Simulation summary

an excess carbon atom in a-Ti35Al15N50 (mean across supercells) was studied in r2SCAN on a learned potential's geometries (remark: a learned potential made the glass; too high, as those sites weren't relaxed in DFT), where its median energy of its other sites above the most stable equals 3.43 eV.
Within HSE06 ΔSCF, an N atom (bonded to 2 Si at 1.62 to 1.65 Å with an angle of 132°; 3.8 Å from the defect's centre; 2.6 Å into the amorphous Si3N4 from the interface) at a Si dangling bond (backed by two N and one O) with As in place of the Si (charge -2; at the interface) in a stack of SiO2 on Si3N4 (remark: atoms' shifts narrowly missed their lab check; one small model of the interface) is found to have a core-level N 1s binding-energy shift (relative to the same atom without the defect) of -3.05 eV.